Calculated properties

HSE06 run on stannite Cu2HgGeS4(100) slab, slab thickness = 13.6 Å (remark: doubtful) finished: electron work function = 6.31 eV
HSE06 run on Zr5BN4 (I4/m), Ta substituting for Zr (next to 1 B and 5 N), 1 in 15 finished: average DOS within approximately ±0.4 eV of the Fermi level = 0.239 states/eV per atom
r²SCAN run on Pb3SnO6 (R-3, No. 148) finished: direction-averaged hole mass mh (harmonic mean) = 1.359 mₑ
rVV10 run on UCuPO(100) slab (P4/nmm, No. 129), slab thickness = 7.4 Å finished: electron work function = 3.95 eV
PBEsol run on L12 VPd3 finished: formation energy = -0.24 eV atom⁻¹
PBEsol+SOC run on orthorhombic GdAlO3(100) slab, slab thickness = 5.3 Å finished: conduction band minimum below the vacuum level = 2.84 eV
r²SCAN run on 6H-Ba4Ta2O9 (P63/m, No. 176), P atom occupying an O lattice site (4-fold site), 1 of 18 replaced finished: net spin magnetisation per cell = 1 Bohr magnetons
HISS run on Ta2Nb2Ru (I4/mmm, No. 139) finished: average DOS within approximately ±0.2 eV of the Fermi level = 0.443 states/eV per atom
r²SCAN run on Mn2PtNi5 (Pbam, No. 55) finished: average DOS within approximately ±0.4 eV of the Fermi level = 0.635 states/eV per atom, degree of spin polarisation around EF = -27.40 %, largest atomic spin magnetic moment = 3.713 Bohr magnetons
LDA run on MgScTiS4 (Imma, No. 74), F atom occupying a S lattice site (next to 1 Mg, 1 Sc and 2 Ti), 12.5% F substitution finished: average DOS within approximately ±0.4 eV of the Fermi level = 0.530 states/eV per atom, degree of spin polarisation around EF = 31.97 %, net spin magnetisation per cell = 2.412 Bohr magnetons, largest atomic spin magnetic moment = 1.139 Bohr magnetons
PET-OMat-S (machine-learned potential) run on VW2Pd12 (I4/m) finished: incompressibility = 190 GPa
PBEsol run on Ba2PtAuAl4, (010) slab, about 8 Å thick, orientation given in the ordered crystal's axes, with tin in place of the outermost aluminum finished: electron work function = 3.80 eV
r²SCAN run on BaMgAu2Al2(11-20) slab (P-3m1, No. 164), slab thickness = 4.5 Å finished: surface energy γ = 0.88 J m-2
SevenNet-l3i5 (machine-learned potential) run on Sc3Pd2Cu (P4/mmm, No. 123) (remark: without LO-TO splitting) finished: maximum zone-center phonon frequency (no LO-TO splitting) = 238 cm^-1
SOGGA run on Mg2ScSn (P4/mmm), Sb substituting for Sn, 1 in 8 (remark: doubtful: it includes the strain energy of another functional's geometry) finished: ΔE_sub = 0.02 eV
LDA run on RbTiSe2, (001) slab, thickness: approx. 8 Å, indexing: ordered cell finished: largest atomic spin magnetic moment = 0.695 Bohr magnetons